Calculated properties

- MnCoPd2Ni8 (space group P-1): r²SCAN (remark: doubtful: it includes the strain energy of another functional's geometry) ΔE_mix vs. C2/m CoPdNi4 and C2/m MnPdNi4 -6.545 meV atom⁻¹